Simulation summary

crystal; symmetry; case; method; result
SnLi2O3; Cmmm, orthorhombic; under uniaxial strain of -1.2% in the [100] direction; PET-OMat-S (machine-learned potential); "energy relative to the unstrained cell 1.073 meV/atom; uniaxial stress, positive in tension -2.708 GPa"
ordered RbIBr0.5Cl0.5; Cm, monoclinic; +2.25% shear deformation between [001] and [010]; DFT-r2SCAN; "energy relative to the unstrained cell 0.632 meV/atom; shear stress 0.206 GPa"
rock-salt PbSe; Fm-3m, cubic; under biaxial strain of +1% in the (110) plane, other dimensions fixed; rev-vdW-DF2; "energy relative to the unstrained cell 1.969 meV/atom; mean in-plane stress, positive in tension 1.122 GPa"
Mg2BaSeS2; Immm, orthorhombic; under uniaxial strain of -3% in the [001] direction; optB88-vdW; "energy relative to the unstrained cell 6.245 meV/atom; uniaxial stress, positive in tension -2.717 GPa"
ScY3Mg2; P4/mmm, tetragonal; under uniaxial strain of -3% in the [100] direction; PET-OMAD-S (machine-learned potential); "energy relative to the unstrained cell 1.274 meV/atom; uniaxial stress, positive in tension -0.599 GPa"
FeRu3Ga12; Amm2; +2.4% biaxial strain in the (001) plane; PET-MAD-S 1.6 (machine-learned potential); "energy relative to the unstrained cell 12.10 meV/atom; mean in-plane stress, positive in tension 4.603 GPa"
Al2NP; P3m1, trigonal; (0001) in-plane biaxial strain of -1%; DFT-PBEsol; "energy relative to the unstrained cell 2.061 meV/atom; mean in-plane stress, positive in tension -2.188 GPa"
CsScS2; P63/mmc; -4.5% uniaxial strain along [1-100]; DFT (LDA); "energy relative to the unstrained cell 12.69 meV/atom; uniaxial stress, positive in tension -3.716 GPa"